Computed values

SnPd2Mg2 in Immm, #71 was studied in r2SCAN, where its n(Pd 4d) per atom summed over filled states equals 9.5, its centroid of the occupied Pd 4d PDOS (EF = 0) equals -3.39 eV, its n(Sn 5s) per atom summed over filled states equals 1.6, its centroid of the occupied Sn 5s PDOS (EF = 0) equals -7.81 eV, its n(Sn 5p) per atom summed over filled states equals 3.4 and its centroid of the occupied Sn 5p PDOS (EF = 0) equals -3.38 eV.

Within r2SCAN+rVV10, C6H4AgNO2 in P21/c, #14 is found to have a n(N 2p) per atom summed over filled states of 3.6, a DOS-weighted average of E − E_VBM over occupied N 2p states of -5.12 eV, a n(H 1s) per atom summed over filled states of 0.7 and a DOS-weighted average of E − E_VBM over occupied H 1s states of -6.41 eV.

AuHf3C2 in P63/mmc, #194 was studied in r2SCAN, where its n(Hf 5d) per atom summed over filled states equals 2.9, its n(Au 5d) per atom summed over filled states equals 9.5, its centroid of the occupied Au 5d PDOS (EF = 0) equals -4.82 eV, its n(C 2p) per atom summed over filled states equals 3.4 and its centroid of the occupied C 2p PDOS (EF = 0) equals -3.30 eV.

InRh2Ba2 in C2/c, #15 was studied in r2SCAN, where its n(Ba 5p) per atom summed over filled states equals 5.9, its centroid of the occupied Ba 5p PDOS (EF = 0) equals -13.62 eV, its n(Rh 4d) per atom summed over filled states equals 8.7, its centroid of the occupied Rh 4d PDOS (EF = 0) equals -1.77 eV, its n(In 5s) per atom summed over filled states equals 1.5 and its centroid of the occupied In 5s PDOS (EF = 0) equals -5.64 eV.

Ru3YbBa4O12 in Cm, #8 was studied in r2SCAN, where its n(Ru 4d) per atom summed over filled states equals 5.8, its DOS-weighted average of E − E_VBM over occupied Ru 4d states equals -4.37 eV, its n(O 2p) per atom summed over filled states equals 5.0 and its DOS-weighted average of E − E_VBM over occupied O 2p states equals -3.74 eV.

IrNi2Hf2 in P4/mbm, #127 was studied in r2SCAN, where its n(Hf 5d) per atom summed over filled states equals 3.1, its centroid of the occupied Hf 5d PDOS (EF = 0) equals -2.81 eV, its n(Ni 3d) per atom summed over filled states equals 8.8, its centroid of the occupied Ni 3d PDOS (EF = 0) equals -2.36 eV, its n(Ir 5d) per atom summed over filled states equals 8.0 and its centroid of the occupied Ir 5d PDOS (EF = 0) equals -2.65 eV.

Within r2SCAN+rVV10, Pd4CaBa2Sb3 in P-4m2, #115 is found to have a n(Ba 5p) per atom summed over filled states of 6.0, a centroid of the occupied Ba 5p PDOS (EF = 0) of -13.59 eV, a n(Pd 4d) per atom summed over filled states of 9.5, a centroid of the occupied Pd 4d PDOS (EF = 0) of -3.08 eV, a n(Sb 5s) per atom summed over filled states of 1.7 and a centroid of the occupied Sb 5s PDOS (EF = 0) of -9.66 eV.

Within r2SCAN, Al2RhCoFe2Ti2 in P-4m2, #115 is found to have a n(Ti 3d) per atom summed over filled states of 2.9, a DOS-weighted average of E − E_VBM over occupied Ti 3d states of -2.47 eV, a n(Fe 3d) per atom summed over filled states of 7.1, a DOS-weighted average of E − E_VBM over occupied Fe 3d states of -1.54 eV, a n(Co 3d) per atom summed over filled states of 7.9 and a DOS-weighted average of E − E_VBM over occupied Co 3d states of -2.16 eV.

Rb2NaNp3S8 in Pc was studied in r2SCAN+rVV10, where its n(Rb 4p) per atom summed over filled states equals 6.0, its DOS-weighted average of E − E_VBM over occupied Rb 4p states equals -10.43 eV, its n(Np 6d) per atom summed over filled states equals 2.4, its n(Np 5f) per atom summed over filled states equals 3.9, its DOS-weighted average of E − E_VBM over occupied Np 5f states equals -0.89 eV and its n(S 3p) per atom summed over filled states equals 4.6.

Within r2SCAN, HgInF in P4/nmm is found to have a n(F 2p) per atom summed over filled states of 5.5 and a centroid of the occupied F 2p PDOS (EF = 0) of -6.32 eV.

Sn2NbHf6 in P-62m, #189 was studied in r2SCAN, where its n(Hf 5d) per atom summed over filled states equals 3.0, its centroid of the occupied Hf 5d PDOS (EF = 0) equals -1.90 eV, its n(Nb 4d) per atom summed over filled states equals 4.5, its centroid of the occupied Nb 4d PDOS (EF = 0) equals -2.10 eV, its n(Sn 5s) per atom summed over filled states equals 1.3 and its centroid of the occupied Sn 5s PDOS (EF = 0) equals -8.22 eV.

Within r2SCAN, BiYbGeO5 in Pbca, #61 is found to have a n(O 2p) per atom summed over filled states of 5.0 and a DOS-weighted average of E − E_VBM over occupied O 2p states of -2.40 eV.

ThAg2Cl6 in Pnnm, #58 was studied in r2SCAN+rVV10, where its n(Ag 4d) per atom summed over filled states equals 9.9, its DOS-weighted average of E − E_VBM over occupied Ag 4d states equals -1.82 eV, its n(Th 6d) per atom summed over filled states equals 2.0, its n(Th 5f) per atom summed over filled states equals 0.6, its DOS-weighted average of E − E_VBM over occupied Th 5f states equals -2.20 eV and its n(Cl 3p) per atom summed over filled states equals 5.4.

Within r2SCAN+rVV10, In2CuAgTe2Se2 in C2, #5 is found to have a n(In 5p) per atom summed over filled states of 1.6, a n(Te 5s) per atom summed over filled states of 1.7, a DOS-weighted average of E − E_VBM over occupied Te 5s states of -11.45 eV, a n(Te 5p) per atom summed over filled states of 4.5, a DOS-weighted average of E − E_VBM over occupied Te 5p states of -2.90 eV and a n(Se 4p) per atom summed over filled states of 4.7.

Within r2SCAN, CoFeZrP2 in I-4m2, #119 is found to have a n(Zr 4d) per atom summed over filled states of 3.2, a centroid of the occupied Zr 4d PDOS (EF = 0) of -3.13 eV, a n(Fe 3d) per atom summed over filled states of 7.1, a centroid of the occupied Fe 3d PDOS (EF = 0) of -2.16 eV, a n(Co 3d) per atom summed over filled states of 8.0 and a centroid of the occupied Co 3d PDOS (EF = 0) of -2.29 eV.

Within r2SCAN+U, U3O8 in Ama2, #40 is found to have a n(U 6d) per atom summed over filled states of 1.5, a DOS-weighted average of E − E_VBM over occupied U 6d states of -4.11 eV, a n(U 5f) per atom summed over filled states of 2.4, a DOS-weighted average of E − E_VBM over occupied U 5f states of -2.13 eV, a n(O 2p) per atom summed over filled states of 4.5 and a DOS-weighted average of E − E_VBM over occupied O 2p states of -3.06 eV.

Within r2SCAN, ZnBaLiKF6 in F-43m, #216 is found to have a n(K 3p) per atom summed over filled states of 6.0, a DOS-weighted average of E − E_VBM over occupied K 3p states of -10.36 eV, a n(Ba 5p) per atom summed over filled states of 5.9, a DOS-weighted average of E − E_VBM over occupied Ba 5p states of -9.61 eV, a n(Zn 3d) per atom summed over filled states of 10 and a DOS-weighted average of E − E_VBM over occupied Zn 3d states of -2.79 eV.

ZnRb3Br6 in Cmc21, #36 was studied in r2SCAN+rVV10, where its n(Rb 4p) per atom summed over filled states equals 6.0, its centroid of the occupied Rb 4p PDOS (EF = 0) equals -9.77 eV, its n(Zn 3d) per atom summed over filled states equals 10, its centroid of the occupied Zn 3d PDOS (EF = 0) equals -5.69 eV, its n(Br 4p) per atom summed over filled states equals 5.6 and its centroid of the occupied Br 4p PDOS (EF = 0) equals -1.67 eV.

Within r2SCAN, Ga11Co4Mg in P2/m, #10 is found to have a n(Co 3d) per atom summed over filled states of 8.0, a centroid of the occupied Co 3d PDOS (EF = 0) of -2.12 eV, a n(Ga 4s) per atom summed over filled states of 1.1, a centroid of the occupied Ga 4s PDOS (EF = 0) of -6.62 eV, a n(Ga 4p) per atom summed over filled states of 2.1 and a centroid of the occupied Ga 4p PDOS (EF = 0) of -4.14 eV.

Within r2SCAN, Cu2Cr3TiS8 in R-3m is found to have a n(S 3p) per atom summed over filled states of 4.7 and a centroid of the occupied S 3p PDOS (EF = 0) of -3.41 eV.

Within r2SCAN+U, CuLiF3 in Cc, #9 is found to have a n(Cu 3d) per atom summed over filled states of 9.1, a DOS-weighted average of E − E_VBM over occupied Cu 3d states of -2.77 eV, a n(F 2p) per atom summed over filled states of 5.8 and a DOS-weighted average of E − E_VBM over occupied F 2p states of -2.99 eV.

Within r2SCAN, CaTa6Sn6 in P6/mmm is found to have a n(Ta 5d) per atom summed over filled states of 4.2, a centroid of the occupied Ta 5d PDOS (EF = 0) of -2.08 eV, a n(Sn 5s) per atom summed over filled states of 1.4, a centroid of the occupied Sn 5s PDOS (EF = 0) of -7.83 eV, a n(Sn 5p) per atom summed over filled states of 2.9 and a centroid of the occupied Sn 5p PDOS (EF = 0) of -2.90 eV.

Within r2SCAN+rVV10, UInTl2Te4 in P2/m, #10 is found to have a n(U 6d) per atom summed over filled states of 2.2, a n(U 5f) per atom summed over filled states of 3.1, a centroid of the occupied U 5f PDOS (EF = 0) of -0.57 eV, a n(Te 5s) per atom summed over filled states of 1.7, a centroid of the occupied Te 5s PDOS (EF = 0) of -11.12 eV and a n(Te 5p) per atom summed over filled states of 4.3.

Sr2Mg4Zn3Al in P-4m2 was studied in r2SCAN, where its n(Zn 3d) per atom summed over filled states equals 10, its centroid of the occupied Zn 3d PDOS (EF = 0) equals -7.31 eV, its n(Al 3p) per atom summed over filled states equals 3.5 and its centroid of the occupied Al 3p PDOS (EF = 0) equals -1.83 eV.

Within r2SCAN+rVV10, CuFrCl3 in C2/c, #15 is found to have a n(Cu 3d) per atom summed over filled states of 9.4, a DOS-weighted average of E − E_VBM over occupied Cu 3d states of -2.21 eV, a n(Cl 3p) per atom summed over filled states of 5.6 and a DOS-weighted average of E − E_VBM over occupied Cl 3p states of -2.25 eV.

Ba2LaC3O9F in P21/m, #11 was studied in r2SCAN, where its n(Ba 5p) per atom summed over filled states equals 6.0, its DOS-weighted average of E − E_VBM over occupied Ba 5p states equals -10.71 eV, its n(La 5d) per atom summed over filled states equals 1.1, its DOS-weighted average of E − E_VBM over occupied La 5d states equals -3.98 eV, its n(La 4f) per atom summed over filled states equals 0.2 and its DOS-weighted average of E − E_VBM over occupied La 4f states equals -2.58 eV.

Within r2SCAN, IrLiRb2H6 in P-3m1, #164 is found to have a n(Rb 4p) per atom summed over filled states of 6.0, a DOS-weighted average of E − E_VBM over occupied Rb 4p states of -10.16 eV, a n(Ir 5d) per atom summed over filled states of 8.2, a DOS-weighted average of E − E_VBM over occupied Ir 5d states of -1.08 eV, a n(H 1s) per atom summed over filled states of 1.3 and a DOS-weighted average of E − E_VBM over occupied H 1s states of -2.28 eV.

Within r2SCAN, PtPd5As in P4/mmm, #123 is found to have a n(Pd 4d) per atom summed over filled states of 9.2, a centroid of the occupied Pd 4d PDOS (EF = 0) of -2.82 eV, a n(Pt 5d) per atom summed over filled states of 9.1, a centroid of the occupied Pt 5d PDOS (EF = 0) of -2.54 eV, a n(As 4s) per atom summed over filled states of 1.6 and a centroid of the occupied As 4s PDOS (EF = 0) of -12.44 eV.

Within r2SCAN, PbNa2O2 in Pbcn, #60 is found to have a n(Pb 6s) per atom summed over filled states of 1.5, a DOS-weighted average of E − E_VBM over occupied Pb 6s states of -6.18 eV, a n(Pb 6p) per atom summed over filled states of 1.4, a DOS-weighted average of E − E_VBM over occupied Pb 6p states of -2.03 eV, a n(O 2p) per atom summed over filled states of 5.1 and a DOS-weighted average of E − E_VBM over occupied O 2p states of -1.48 eV.

Within r2SCAN, NpCe3Na4S8 in R-3m, #166 is found to have a n(Ce 5d) per atom summed over filled states of 1.7, a n(Ce 4f) per atom summed over filled states of 1.2, a DOS-weighted average of E − E_VBM over occupied Ce 4f states of -0.31 eV, a n(Np 6d) per atom summed over filled states of 1.9, a n(Np 5f) per atom summed over filled states of 4.2 and a DOS-weighted average of E − E_VBM over occupied Np 5f states of -0.82 eV.

Pu2HgO2 in I4/mmm, #139 was studied in r2SCAN, where its n(Hg 5d) per atom summed over filled states equals 9.9, its centroid of the occupied Hg 5d PDOS (EF = 0) equals -7.73 eV, its n(Pu 6d) per atom summed over filled states equals 1.7, its centroid of the occupied Pu 6d PDOS (EF = 0) equals -4.13 eV, its n(Pu 5f) per atom summed over filled states equals 5.3 and its centroid of the occupied Pu 5f PDOS (EF = 0) equals -1.08 eV.

Within r2SCAN+U, Fe7P6O24 in P-1, #2 is found to have a n(Fe 3d) per atom summed over filled states of 5.8, a DOS-weighted average of E − E_VBM over occupied Fe 3d states of -5.47 eV, a n(P 3p) per atom summed over filled states of 1.0, a DOS-weighted average of E − E_VBM over occupied P 3p states of -6.74 eV, a n(O 2p) per atom summed over filled states of 5.1 and a DOS-weighted average of E − E_VBM over occupied O 2p states of -4.55 eV.